Calculated properties

1. 4H-silicon carbide, defect pair of Ga on the Si site and Mg on the Si site (Ga<sub>Si</sub>–Mg<sub>Si</sub>), 4H polytype, charge 0, spin 3/2, on the hexagonal site of Si and the quasi-cubic site of Si, about Cs symmetry, nucleus: Si with 4 C at 1.82 to 1.89 Å, 1.82 Å from the atom with the most spin, mean of 2 alike: HSE06 spin density integrated over the atom's Voronoi cell 0.006 electrons, site-projected net spin of s character (PAW sphere) -0.004 electrons, spin-up minus spin-down p occupation in the atom's PAW sphere -0.005 electrons, d-projected spin magnetization within the atom's PAW sphere 0.011 electrons
2. the gas-phase protolysis Al(CH3)I2 + HI → AlI3 + CH4: PW6B95-D3(BJ)//ωB97X-D3(BJ) (remark: the same calculation in ωB97M-V missed its lab check on activation energies) ΔH‡ (298 K, singlet path, vs. separated reactants) 15.0 kJ/mol
3. adsorbate-free W(110), C atom (bonded to H and 2 C, and to 2 W of the surface; one of 3 alike) of intact adsorbed HfCp(NMe2)3, coverage 0.88 per nm²: RPBE ΔSCF on r2SCAN+rVV10 geometries (remark: its lab check passed, but had no case like this; partly dissociated, with a bond stretched by over 18%) C 1s core-level binding energy relative to E<sub>F</sub> (calibrated against one experimental peak) 284.24 eV
4. AlN(0001) slab with three F adatoms per four first-layer Al atoms, O atom (bonded to 2 H, and to Al of the surface; donating 2 H bonds to F) of intact adsorbed H2O, coverage 1.00 per nm²: r2SCAN+rVV10 (remark: the slab has an unscreened polarization field; a bond of the surface opens) smallest bonded O–H distance 0.98 Å, longest O–H bond length 0.99 Å, interatomic distance of the O-Al bond (adsorbate to substrate) 1.85 Å, shortest donated H-bond distance d(H···F) 1.74 Å, height relative to the topmost heavy atom of the surface before adsorption 0.1 Å
5. fluorinated monoclinic HfO2(-111), with 18.3 F per nm², surface Hf atom (bonded to 3 O and 4 F, and to O of the adsorbate; 2.1 Å below the adsorbate-free surface's top heavy atom) beside intact adsorbed H2O, coverage 0.76 per nm²: PBEsol ΔSCF on r2SCAN+rVV10 geometries (remark: its lab check passed, but had no case like this; the surface is metastable, as it has a lower form; a bond of the surface opens; less sure for a transition metal in a compound) Hf 4f7/2 chemical shift referenced to the substrate's own Hf 4f7/2 line 1.04 eV
6. SiO<sub>2</sub>(101) (α-cristobalite, 4.9 single silanols/nm²), reaction O-AlBr2* + NH3 → O-AlBr(NH2)* + HBr (co-reactant's ligand exchange; following O-H* + AlBr3 → O-AlBr2* + HBr; the grafted Al is bonded to one O and one OH of the surface), 1.63 nm² cell: HSE06-D3(BJ)//r2SCAN+rVV10 with a CCSD(T) cluster correction (remark: r2SCAN+rVV10 missed its lab check on barriers; a lower path may exist; the saddle covers only part of the step; the saddle may be that of another motion) forward barrier from the adsorbed state 2.17 eV, ΔE‡ relative to separated reactants 0.99 eV
7. layered hexagonal (held flat) Zn0.67Mg0.33O with S on 4.17% of the anion sites, stress-free, one quasi-random Zn32Mg16O46S2 cell: LDA (remark: not checked against measurements) energy relative to the wurtzite phase 74.6 meV per formula unit
8. two-layer stack of MgCl<sub>2</sub> atop PtSe<sub>2</sub> in the antiparallel registry lying halfway between AbC AcB and AbC BaC, sites lettered from the bottom, anions in capitals, strained to a common lattice: rev-vdW-DF2 (remark: not checked against measurements; sensitive to the choice of valence shells) total energy relative to the AbC AcB stacking 10.58 meV per unit cell, vertical separation between the closest atomic planes of neighboring layers 3.274 Å
9. dinickel silicide (Pnma), interstitial Ta (Ta<sub>i</sub>): RPBE on r2SCAN geometries (remark: not checked against measurements; the whole cell distorts, so it may depend on the cell's size; it pushes an atom of Ni off its site) dissolution energy of Ta, referenced to bulk Ta 3.31 eV
10. amorphous ternary oxide containing gallium and zinc in a mole ratio of 1 to 5, O atom (bonded to 1 Ga and 2 Zn; 2.92 Å from the defect) at interstitial H (charge -1; as a hydroxyl; nearest metals Zn at 2.2 Å, Zn at 2.3 Å, Zn at 2.3 Å, Zn at 2.4 Å and Zn at 2.5 Å): HSE06 on r2SCAN geometries (remark: such values missed their lab check; a learned potential made the glass; it may ionize in a larger cell; metals trap two of the electrons, and in HSE06 such forms are almost never as stable as charge +1) ¹⁷O quadrupole coupling constant (C_Q) 5.12 MHz
11. C migration toward the interior of RuAl at its Al/Ru-terminated (110) facet, 1.3 C atoms/nm², from its most stable site on the surface to that up to 2.15 Å deep: RPBE + harmonic transition-state theory on rescaled rev-vdW-DF2 geometries and vibrations (remark: not checked against measurements) base-10 logarithm of the rate constant in s⁻¹ at 200 °C -1.8, base-10 logarithm of the rate constant in s⁻¹ at 300 °C 0.7, base-10 logarithm of the rate constant in s⁻¹ at 400 °C 2.5
12. bare, unpassivated NiSi(010) (space group No. 62, Pnma setting, b shortest), surface Si atom (bonded to 4 Ni and Si, and to N of the adsorbate; 0.1 Å above the adsorbate-free surface's top heavy atom; one of 3 alike) beside reacted Sn(NMe2)4 (split into C6H18N3Sn (on Ni and Si) and C2H6N (on Si)), coverage 0.44 per nm²: r2SCAN ΔSCF on r2SCAN+rVV10 geometries (remark: its lab check passed, but had no case like this; the thin slab distorts; the surface is metastable, as it has a lower form; other products may be lower) Si 2p3/2 core-level binding energy relative to E<sub>F</sub> (calibrated against one experimental peak) 99.72 eV, Si 2p3/2 chemical shift referenced to the substrate's own Si 2p3/2 line 0.15 eV, Si 2p3/2 XPS shift due to initial-state effects, measured from the substrate's own peak 0.05 eV, ΔBE_final(Si 2p3/2) vs. substrate peak 0.10 eV
13. Cl/Si(100)-(2×1) with Cl-Si-Si-Cl dimers, etch step ClF3(g) → ClF (near the surface, with no covalent bond to it) + F (held as an anion, near the surface but with no covalent bond to it) + F (on the site's own Si), with the surface's Si-Si parted (the first reaction of ClF3 near the Si-Si dimer bond of (*Si)2(*SiCl)SiCl), 1.18 nm² cell: transition-state theory on HSE06-D3(BJ)//r2SCAN+rVV10 with a ωB97M-V cluster correction (remark: r2SCAN+rVV10 missed its lab check on barriers; a spin crossing wasn't calculated; another bond may react more easily; the path was followed in a higher electronic state) common logarithm of the rate in s⁻¹ per empty site for crossing the barrier from the gas at 1 Torr and 25 °C -7.3, common logarithm of the rate in s⁻¹ per empty site for crossing the barrier from the gas at 1 Torr and 250 °C -3.5, common logarithm of the rate in s⁻¹ per empty site for crossing the barrier from the gas at 1 Torr and 600 °C -1.3
14. gaseous S(OH)(OtBu)⁻, doublet, rearranged, anion of: (tert-butoxo)(hydroxo)sulfur: ωB97X-D3(BJ) minimum S-O distance 1.570 Å
15. Cl-passivated Ge(001)-(2×1), reaction P(SiH3)3(g) + Cl* → P(SiH3)2* + SiH3Cl(g) (exchange with a surface group; the two bonds swap partners) at a surface Ge atom, 2.56 nm² cell: rev-vdW-DF2//r2SCAN+rVV10 (remark: not checked against measurements; includes a rearrangement after desorption) E<sub>des</sub> of the gaseous product -0.22 eV
16. dissociation of adsorbed Al(CH<sub>3</sub>CH(CH<sub>2</sub>)CH<sub>3</sub>)3 into Al(CH<sub>3</sub>CH(CH<sub>2</sub>)CH<sub>3</sub>)2* plus CH<sub>3</sub>CH(CH<sub>2</sub>)CH<sub>3</sub>* on mixed Al/Ni-terminated NiAl(110) preloaded with 1.8 CH<sub>2</sub>CHCH<sub>2</sub> per square nanometre, 1.64 nm² cell: rev-vdW-DF2 (remark: this method missed its lab check on clean surfaces' barriers; the barrier may be too high, as the path starts above the reactants' lowest state; the saddle has no imaginary mode on a rigid slab; the layer rearranges into a higher form than its reference, and a lower one may exist; any barrier to entering the layer is left out) energy of the activated complex relative to the reactant in the gas phase -0.90 eV